Calculated properties

Calculations on ScPdNS [P4/mmm, No. 123] with r2SCAN meta-GGA yield a spectral reflectance at 589 nm of 50.10 %, an index of refraction at 589 nm of 1.364, a k (589 nm) of 2.312, an index of refraction at 193 nm of 1.788 and a k (193 nm) of 1.768.

With rev-vdW-DF2, we obtain for the lanthanum lead iodide La₂PbI₂ [R-3m, No. 166] ((001) in-plane biaxial strain of -1%) a photon energy at which the absorption coefficient reaches 10 μm⁻¹ of 0.491 eV, a spectral reflectance at 589 nm of 28.29 %, an index of refraction at 589 nm of 2.610, a k (589 nm) of 1.236, an index of refraction at 193 nm of 1.186 and a k (193 nm) of 1.879.

Calculations on the indium bismuth tantalum oxide InBiTa₂O₈ [I-4, No. 82] (in the InBiV₂O₈ lattice) with HSE06 hybrid DFT yield a mean nearest-neighbor separation of 1.927 Å and an average of the 4 shortest interatomic distances from the Ta site of 1.867 Å.

Calculations on the potassium gallium telluride KGaTe₂ [Cccm, No. 66] with DFT (PBEsol) yield a formation energy from the elements of -0.59 eV atom⁻¹.